compound; case; theory; remark; free energy of activation ΔG_act (25 °C, max. rise from reactants or any prior minimum) [kJ/mol]; log10 of the per-bond transition state theory rate in s⁻¹ at 25 °C in 1 M etchant; base-10 logarithm of the second-order rate constant per bond in L/(mol·s) from the Eyring equation at 25 °C and infinite dilution
the aqueous cleavage of the Si-H bond of SiH2(CH3)-H (a cluster model of hydrogen-rich SiC or SiCO) by HF2⁻; 3 further explicit waters, etchant at 1 mol/L, associative path; ωB97M-V/SMD//B3LYP-D4; this method missed its lab check; 80.1; -1.2; -1.2
Si(CH3)3–OH + H3O⁺(aq) (Si–O acid hydrolysis, low-k OSG cluster model); reactants plus 3 explicit H2O, etchant conc. 1 M, direct non-adduct route; ωB97M-V/SMD//B3LYP-D4; "this method missed its lab check; a lower path may exist; probably too high, as the hydronium must stay beside the bond"; 66.8; 1.1; 1.1